Calculated properties

Compound; Symmetry; Case; Functional; Remark; Result
AlB2N3; Imm2, No. 44; -; HSE06+BSE; -; refractive index at 589 nm with excitons 2.162
TiSiC2; R3m, No. 160; -; SevenNet-l3i5 (machine-learned potential); -; volume 11.7 Å³/atom
Au2HgTe2; Pmmn, No. 59; -; PBEsol; without LO-TO splitting; top optical phonon 148 cm-1
Pb6S5; C2/m, No. 12; under biaxial strain of +1% in the (001) plane; PBEsol; without LO-TO splitting; top optical phonon 227 cm-1